{"formula": "gallium zinc oxide (amorphous, 1 Ga per 2 Zn)", "case": "Ga atom (bonded to 4 O; 3.69 Å from the defect) at interstitial H (charge +1; as a hydroxyl; nearest metals Ga at 2.4 Å, Zn at 2.5 Å, Zn at 2.6 Å, Ga at 2.8 Å and Zn at 3.1 Å)", "xc": "r2SCAN meta-GGA", "remark": "such values missed their lab check; a learned potential made the glass", "C_Q(⁷¹Ga) [MHz]": 17.8, "electric-field-gradient (EFG) asymmetry η": 0.72}
{"formula": "clean GaN(11-20)", "case": "reaction Mg(C5H5)2(g) → MgC5H5* + C5H5* (dissociative adsorption; MgC5H5 goes to the Ga atom and C5H5 to the N atom) at two bonded surface atoms (bare Ga and bare N), 1.14 nm² cell", "xc": "HSE06-D3(BJ)//r2SCAN+rVV10", "remark": "r2SCAN+rVV10 missed its lab check on barriers; a higher saddle may lie on the way; a lower path may exist; crowded by its periodic images; one fragment hasn't reached its own site; the saddle covers only a later part of the step; the saddle covers only part of the step", "activation energy relative to the initial point of the path [eV]": 1.27, "relative energy of the transition state (zero = separated reactants) [eV]": -0.67, "reverse barrier [eV]": 1.00, "ΔE‡_overall, largest rise from any state to a subsequent one [eV]": 1.27}
{"formula": "α-Ge", "case": "substitutional iron, total magnetic moment 5 μB for q = -1 and 4 μB for q = -2", "xc": "r2SCAN meta-GGA", "remark": "one charge would lose its carrier to a band; such values missed their lab check", "emission FWHM at 0 K for hole capture in charge state -2 [eV]": 0.07}
{"formula": "Ru solute atom at the Σ9 (114) symmetric tilt grain boundary about the [1-10] axis in body-centred cubic Mo", "case": "solute on the most highly compressed Mo site, 0.84 nm² of boundary per solute atom", "xc": "r2SCAN meta-GGA", "remark": "this method missed its lab check", "impurity segregation energy with respect to the substitutional position in bulk Mo (negative = attractive) [eV]": -1.17}
{"formula": "Co₃ZrB₂", "sg": "P6/mmm, #191", "case": "at the r2SCAN equilibrium geometry", "xc": "LAK + Boltzmann transport with a constant relaxation time", "remark": "the same calculation in r2SCAN missed its lab check on Hall coefficients for a constant mean free path; the lattice has imaginary phonons at 295 K in one or more functionals; the mean Hall coefficient's sign depends on the scattering that is assumed; so anisotropic that a polycrystal's value can lie far from the mean", "normal Hall coefficient at 295 K (low field along a, negative for n-type conduction) [×10⁻¹⁰ m³/C]": 1.14, "low-field ordinary Hall coeff. (295 K, B ∥ c, n-type negative) [×10⁻¹⁰ m³/C]": -0.392, "orientationally averaged weak-field ordinary Hall coefficient at 295 K [×10⁻¹⁰ m³/C]": 0.628}
{"formula": "dissociative electron attachment to gas-phase CrCl₄ yielding CrCl₃⁻ + Cl", "xc": "ωB97M-V//ωB97X-D3(BJ)", "remark": "not checked against measurements; unsure, as CCSD(T) disagrees", "thermochemical onset at 0 K [eV]": -1.58}
{"formula": "isolated neutral N–I atom pair", "case": "lowest-lying state found, measured from the free-atom dissociation limit", "xc": "scalar-relativistic Hartree-Fock", "remark": "not checked against measurements", "interaction energy at a separation of 0.5 Å [eV]": 788.0, "interaction energy at a separation of 0.6 Å [eV]": 451.8, "interaction energy at a separation of 0.7 Å [eV]": 272.9, "interaction energy at a separation of 0.8 Å [eV]": 174.1, "interaction energy at a separation of 0.9 Å [eV]": 114.7, "interaction energy at a separation of 1 Å [eV]": 73.78}
{"formula": "InGaZnO₄ (amorphous, 6.9 surface OH per nm²)", "case": "Ta atom (in C10H31N5Ta; bonded to 5 N, and to O of the surface) of reacted Ta(NMe2)5 (turned into C10H31N5Ta (with H from the slab, on Ga and O)), surface coverage 0.86 nm⁻²", "xc": "r2SCAN on r2SCAN+rVV10 geometries", "remark": "one small patch, and a learned potential made the glass; the surface is metastable, as it has a lower form; other products may be lower", "net Bader charge of the tantalum atom in the ground state [e]": 2.66, "QTAIM charge of Ta in the presence of the core hole, including the hole's charge [e]": 2.37, "ΔN_Bader of the adsorbate (core-hole state minus ground state, overestimates charge transfer)": 0.29}
{"formula": "elementary step CHNH₂* + * → CNH₂* + H* on Ni(111)", "xc": "optB88-vdW//rev-vdW-DF2", "remark": "the same calculation in rev-vdW-DF2 missed its lab check", "activation barrier relative to the adsorbed reactant [eV]": 0.23}
{"formula": "added aluminum atom in amorphous SiOₓ at x = 1.5", "case": "total cell charge +3, mean over cells of the lowest-energy site", "xc": "r2SCAN meta-GGA", "remark": "this method missed its lab check; the glass is a bond-switching model", "minimum interatomic distance to Al [Å]": 1.83}
{"formula": "hydrogen-terminated silicon (110) with one hydrogen atom on every surface atom", "case": "band of the symmetric Hf-Cl stretch of Cl bonded to Hf (one mode per cell) at the reacting site after the step Si-H* + HfCl4 → Si-HfCl3* + HCl, A_cell = 1.3 nm²", "xc": "rev-vdW-DF2", "remark": "the product may have lower forms", "mean length of the bonds involved in the stretch [Å]": 2.312}
{"formula": "MoI_ads + H_ads -> Mo_ads + HI_ads on t-MoSi₂(112) (Si-terminated)", "xc": "RPBE//rev-vdW-DF2", "transition-state energy relative to the separately adsorbed reactants [eV]": 2.61}
{"formula": "polar orthorhombic (Pca21) ZrO2 with Mg on 3.12% of the cation sites and Ta on 6.25% of the cation sites", "case": "stress-free, one quasi-random Zr29Ta2MgO64 cell, single domain, axis 1 the long one and 3 along the polarization as counted from fluorite", "xc": "r2SCAN meta-GGA", "remark": "not checked against measurements", "elastic modulus C44 [GPa]": 84, "elastic modulus C55 [GPa]": 79, "elastic modulus C66 [GPa]": 117}
{"formula": "the transition state in the aqueous cleavage of the Hf-N bond of Hf(NH2)3-NHHf(NH2)3 (a cluster model of a nitrogen-rich nitride of Hf) by OH⁻", "case": "3 further explicit waters, etchant at 1 mol/L, hydrolysis; at this point: Hf-N breaks", "xc": "B3LYP-D4/C-PCM", "Hf–N distance to the leaving group [Å]": 3.593, "imaginary-mode frequency νi (magnitude) [cm^-1]": 64}
{"formula": "gamma-InSe", "case": "chlorine substituting for selenium, substitutional 3a site bonded to 3 In, mean bond length at the site 2.65 Å, atoms exchanged with the pure elemental phases", "xc": "rev-vdW-DF2 with HSE06 band edges", "remark": "not checked against measurements", "formation energy for EF in the middle of the band gap [eV]": -0.21, "defect charge state q (EF at midgap) [e]": 1}
{"formula": "hydroxyl-covered monoclinic HfO₂(001) with a bridging OH density of 7.6 × 10¹⁴ cm⁻²", "case": "N atom (in C6H18N3Sn; bonded to 2 C and Sn; one of 2 alike) of the adsorbed product of the step O-H* + Sn(NMe2)4 → O-Sn(NMe2)3* + HNMe2, surface coverage 0.95 nm⁻²", "xc": "r2SCAN ΔSCF on r2SCAN+rVV10 geometries", "remark": "not checked against measurements; the product may have lower forms", "N 1s CLS w.r.t. N coordinated to 2 C and 1 Sn in a free Sn(NMe2)4 molecule [eV]": -0.98, "initial-state contribution to ΔEB(N 1s), referenced to the N site with one Sn and 2 C neighbors in Sn[N(CH3)2]4(g) [eV]": -0.14, "final-state (screening) part of the N 1s shift (relative to N bonded to 2 C and Sn in gaseous Sn(NMe2)4) [eV]": -0.84}